Computed values

According to r2SCAN+rVV10, Gd2GeCl2 in P-3m1 has a largest site-resolved magnetic moment of 7.03 μ_B, a magnetic polarization J of 0.00 T and a min(E_non-FM) − EFM of -14 meV per magnetic atom. At the r2SCAN level, Zr5MnGe3 in #189 shows a largest site-resolved magnetic moment of 3.47 μ_B, a magnetic polarization J of 0.00 T and an absolute value of the spin polarization at EF of 0.0 %. According to r2SCAN, Mn4Co3GaC in #107 has a largest site-resolved magnetic moment of 2.96 μ_B, a magnetic polarization J of 1.91 T, an absolute value of the spin polarization at EF of 10 % and a min(E_non-FM) − EFM of 33.2 meV per magnetic atom. According to r2SCAN+rVV10, HfWI7 in Cm has a largest site-resolved magnetic moment of 1.54 μ_B and a magnetic polarization J of 0.00 T. According to r2SCAN, Nb3Mn10Fe2B4 in #71 has a largest site-resolved magnetic moment of 3.90 μ_B, a magnetic polarization J of 0.00 T and an absolute value of the spin polarization at EF of 0.0 %. According to r2SCAN+U+rVV10, LiMnSi2O6 in #36 has a largest site-resolved magnetic moment of 3.24 μ_B, a magnetic polarization J of 0.00 T and a min(E_non-FM) − EFM of -3 meV per magnetic atom. According to r2SCAN, ScMn4Al8 in #139 has a largest site-resolved magnetic moment of 2.60 μ_B, a magnetic polarization J of 0.00 T, an absolute value of the spin polarization at EF of 0.0 % and a min(E_non-FM) − EFM of -22 meV per magnetic atom. At the r2SCAN+U+rVV10 level, MnWI5 in #67 shows a largest site-resolved magnetic moment of 4.49 μ_B, a magnetic polarization J of 0.00 T and a min(E_non-FM) − EFM of -110.3 meV per magnetic atom.